First-principles data

Compound; Space group; Case; Theory; Remark; Result; observed
NiIrF6; #163; -; r²SCAN+U; -; "highest phonon frequency 643 cm-1; mean phonon frequency 301 cm-1; Debye temperature of the mean phonon frequency 578 K; widest phonon gap 27 cm-1; zero point energy 56.1 meV/atom; isochoric specific heat at 298 K 0.448 J/(g K)"; -
kesterite-type Cu2ZnGeS4; -; -; r²SCAN; -; "energy above hull 0.0 meV/atom; cohesive energy 3.69 eV/atom; density 4.41 g/cm³"; Cu2ZnGeS4 (orthorhombic, Pmn21): density = 4.34 g/cm³
h-TbInO3; -; -; r²SCAN; signs depend on the cell's orientation; "piezoelectric strain coefficient (d15) 0.2 pC/N; piezoelectric strain coefficient (d31) -0.2 pC/N; piezoelectric strain coefficient (d33) 0.2 pC/N"; -
Al2SbAs; P-4m2; holes; r²SCAN + SOC; The undoped crystal's own electrons and holes change the coefficient by 10 μV/K or more up to 10¹⁸ per cm³ at 900 K, and the second set's often at heavier doping and lower temperature too. Those values hang on the gap, and on giving electrons and holes the same relaxation time. r2SCAN usually makes a gap too narrow. HSE06 gives these bands a gap of 1.14 eV; "Seebeck coefficient at 600 K (doping 1e+18 per cm³) 534 μV/K; Seebeck coefficient at 600 K (doping 1e+19 per cm³) 343 μV/K; Seebeck coefficient at 600 K (doping 1e+20 per cm³) 184 μV/K; Seebeck coefficient at 600 K (doping 1e+21 per cm³) 77 μV/K"; -
CuAlHfS4; #74; absolute temperature 600 K; r²SCAN; -; "lattice thermal conductivity (a) 2.0 W/(m K); lattice thermal conductivity (b) 2.1 W/(m K); lattice thermal conductivity (c) 1.6 W/(m K)"; -
K3As; #194; holes; HSE06 + SOC; The holes are so heavy that they may hop rather than move in bands, which the calculation assumes; "Seebeck coefficient at 600 K (doping 1e+18 per cm³) 223 μV/K; Seebeck coefficient at 600 K (doping 1e+19 per cm³) 650 μV/K; Seebeck coefficient at 600 K (doping 1e+20 per cm³) 462 μV/K; Seebeck coefficient at 600 K (doping 1e+21 per cm³) 262 μV/K"; -
telluronevskite (Bi3TeSe2); P-3m1; -; r²SCAN+rVV10; -; "rms displacement at 298 K (Bi, c) 0.146 Å; rms displacement at 298 K (Bi, perpendicular to c) 0.118 Å; rms displacement at 298 K (Te, c) 0.121 Å; rms displacement at 298 K (Te, perpendicular to c) 0.105 Å; rms displacement at 298 K (Se, c) 0.117 Å; rms displacement at 298 K (Se, perpendicular to c) 0.103 Å"; -
LaMg3Bi3; #148; electrons; r²SCAN + SOC; The undoped crystal's own electrons and holes change the coefficient by 10 μV/K or more up to 10¹⁹ per cm³ at 600 K and up to 10¹⁹ at 900 K, and the second set's often at heavier doping and lower temperature too. Those values, of which some even have their sign reversed, hang on the gap, and on giving electrons and holes the same relaxation time. r2SCAN usually makes a gap too narrow. HSE06 gives these bands a gap of 0.48 eV; "Seebeck coefficient at 600 K (doping 1e+18 per cm³) -254 μV/K; Seebeck coefficient at 600 K (doping 1e+19 per cm³) -484 μV/K; Seebeck coefficient at 600 K (doping 1e+20 per cm³) -297 μV/K; Seebeck coefficient at 600 K (doping 1e+21 per cm³) -103 μV/K"; -
NaSrP; #189; -; r²SCAN + SOC; -; undoped Seebeck coefficient with scattering by density of states (900 K) -846 μV/K; -
Ru2SbAs3; #6; electrons; HSE06 + SOC; -; "highest power factor over relaxation time (300 K) 7.8 ×10¹⁰ W/(m K² s); highest power factor over relaxation time (600 K) 27 ×10¹⁰ W/(m K² s); highest power factor over relaxation time (900 K) 54 ×10¹⁰ W/(m K² s)"; -
Hf2(PO4)2(SO4); #9; -; HSE; -; "electronic permittivity 2.59; refractive index 1.61; birefringence 0.022; reflectance below the gap 0.054; electronic polarisability 21.3 Å³ per formula unit"; -
Cs2KCrF6; Fm-3m; at 300 K; r²SCAN+U; -; "frequency below which heat is carried (50%) 40 cm-1; frequency below which heat is carried (90%) 120 cm-1"; -